bare (100)-oriented MgO surface, ordered monolayer of the phosphonic acid C4H11O3P (R-PO(OH)2 → RPO3H* + H*, R = butyl, H* on a surface anion), 4.55 molecules per nm², 2 per cell by rev-vdW-DF2 (remark: not checked against measurements; protons moved, so the layer isn't quite the equation's product; the molecules pull a cation off the surface, and may etch it) → energy change per molecule on reaction of the gas with the uncoated surface (negative if energy is released) -2.81 eV, reaction energy per unit area relative to the uncoated surface and gas-phase molecules (negative = favorable) -12.8 eV/nm²
nickel cyclo[C(CHCH3)CHCHCHCH] species on Al-terminated NiAl(100) by r²SCAN+rVV10//rev-vdW-DF2 (remark: the same calculation in rev-vdW-DF2 missed its lab check) → E_f [reference phases: Ni(s), CH4(g), H2(g)] 5.62 eV
F/Au(100) with 3.0 F atoms nm⁻² adsorbed on the originally clean surface, reaction F(g) → F(surface), 1.34 nm² cell by RPBE//r²SCAN+rVV10 (remark: r2SCAN+rVV10 missed its lab check) → mean energy change of the reaction on going from zero to this coverage -2.66 eV
amorphous Ga2O3, O atom (bonded to 3 Ga; 2.59 Å from the defect) (the lower in coupling of 2 such) at an O vacancy holding one H (charge -1; as H on metal; the missing O was bonded to 3 Ga; nearest metals Ga at 1.9 Å, Ga at 2.0 Å, Ga at 2.2 Å, Ga at 3.0 Å and Ga at 3.2 Å) by LAK on r²SCAN geometries (remark: such values missed their lab check; a learned potential made the glass; metals trap two of the electrons) → C_Q(¹⁷O) 4.71 MHz
dissociation of adsorbed NiCl2 into NiCl* and Cl* on Ni-terminated δ-Ni2Si(100) (lattice parameters b < a < c) bearing 13.4 Si atoms per nm², 1.05 nm² cell by harmonic transition-state theory on r²SCAN+rVV10//rev-vdW-DF2 (remark: the same calculation in rev-vdW-DF2 missed its lab check on clean surfaces' barriers; the surface itself rearranges; it may split as it lands; the saddle is mainly another motion than the bond's breaking) → lg(k_fwd/s⁻¹) at 200 °C 10.6, lg(k_fwd/s⁻¹) at 300 °C 10.9, lg(k_fwd/s⁻¹) at 400 °C 11.1
wurtzite GaN, F_N-V_Ga complex, in its lowest form at each charge by DFT-HSE06 (remark: the spin is unsure; not checked against measurements) → change in defect formation energy at -1.5% volumetric strain under hydrostatic deformation, charge state +1, Fermi level at the VBM 100 meV, change in defect formation energy at +1.5% volumetric strain under hydrostatic deformation, charge state +1, Fermi level at the VBM -116 meV, strain-induced shift in formation energy under -2% in-plane biaxial strain on (001), q = +1, E_F = E_VBM 242 meV, strain-induced shift in formation energy under +2% in-plane biaxial strain on (001), q = +1, E_F = E_VBM -226 meV, E_form(ε = -1%) − E_form(ε = 0), uniaxial σ ∥ [100], q = +1, E_F = E_V, lowest-energy orientation 65 meV, E_form(ε = +1%) − E_form(ε = 0), uniaxial σ ∥ [100], q = +1, E_F = E_V, lowest-energy orientation -29 meV
As2GaIn, PKA on the In sublattice, CuAu-ordered zinc blende structure, bonded to 4 As, 144-atom cell at 0 K, kicked along [-0.48 -0.73 1], 14° from pointing at a bonded neighbour, on a line that passes 0.6 Å from the As atom 2.5 Å ahead, one trajectory after a recoil of 10.9 eV by HSE06 on r²SCAN geometries (remark: not checked against measurements) → stored energy E_stored of the displacement damage after structural relaxation 5.20 eV
the reaction Al(CH3)3* → Al(CH3)2* + CH3* on Mo(110) precovered with 2.9 (CH3)3CN per nm², 1.75 nm² cell by RPBE//rev-vdW-DF2 (remark: an adsorbed state may be short-lived; the reactant is unbound in this method, so this means little) → activation energy from the adsorbed reactant 0.04 eV
hydrogen interstitial (H_i) in amorphous In-Mg oxide with In:Mg = 5:1 by HSE06 (relaxed in HSE06) (remark: a learned potential made the glass; the activation energy is too high, to judge by measurements on In-Ga-Zn oxides) → standard deviation across samples of the long-range diffusion barrier starting from the lowest-energy site, charge +1 0.22 eV
Ru(0001), with a quarter layer of O in hcp hollows (2×2), C atom (bonded to 2 H, N and C; one of 2 alike) of intact adsorbed HNEt2, coverage 0.99 per nm² by r²SCAN ΔSCF on r²SCAN+rVV10 geometries (remark: not checked against measurements) → core-level C 1s binding-energy shift (relative to C bonded to 2 H, N and C in gaseous HNEt2, after adding the adsorbate-free surface's work function) -0.61 eV, initial-state part of the C 1s shift (relative to C bonded to 2 H, N and C in gaseous HNEt2, after adding the adsorbate-free surface's work function) 1.43 eV, final-state (screening) part of the C 1s shift (relative to C bonded to 2 H, N and C in gaseous HNEt2, after adding the adsorbate-free surface's work function) -2.04 eV
amorphous In-Zn oxide (In:Zn = 1:1), Zn atom (bonded to 4 O; 3.72 Å from the defect) at an O vacancy (charge +2; the missing O was bonded to 4 In; nearest metals In at 1.7 Å, In at 2.5 Å, In at 2.7 Å, In at 2.7 Å and Zn at 3.5 Å) by HSE06 on r²SCAN geometries (remark: such values missed their lab check; a learned potential made the glass; the structure isn't a minimum in HSE06) → ⁶⁷Zn C_Q -29.9 MHz
breaking of the silicon-oxygen (Si-O) bond of Si(CH2NH2)(OH)2-OSiH3, a cluster model of a low-k film or a silane monolayer, by the F⁻ anion in water, 3 further explicit waters, etchant at 1 mol/L, associative path by LC-ωPBE-D3(BJ)/SMD//B3LYP-D4 (remark: this method missed its lab check) → free energy of the pre-reaction complex with respect to the isolated reactants at 25 °C 17.6 kJ/mol, first transition-state free energy referenced to the reactants at infinite separation (silicon–fluorine bond formation, 25 °C) 40.2 kJ/mol, G(adduct intermediate) − G(separated reactants) at 25 °C 36.1 kJ/mol, ΔG of TS2 vs. separated reactants (Si–O cleavage, 25 °C) 66.4 kJ/mol, relative Gibbs energy of the post-reaction complex (25 °C, separated reactants as zero) 35.3 kJ/mol